First-principles data

formula; symmetry; functional; remark; hole effective mass (harmonic mean over directions) [mₑ]
cesium magnesium lead sulfide Cs2MgPbS4; I-42m; MS-B86bl; -; 1.066
Ca2SiO4; Fddd; r2SCAN+D4; doubtful; 1.643
radium yttrium bismuth oxide Ra2YBiO6; C2/m; v2-sregTM; doubtful; 1.520
rubidium sodium lithium sulfide RbNaLi2S2; P4mm; DFT-r2SCAN; doubtful; 1.151
rubidium magnesium indium fluoride RbMgInF4; I4mm; DFT-PBEsol; -; 1.002
calcium silver telluride CaAg2Te2; P-3m1; LDA (VWN); -; 0.195
lithium tantalum ruthenium silicide LiTaRuSi; F-43m; WC; -; 0.616
InB4PAs4; I-4; optB86b-vdW; -; 0.275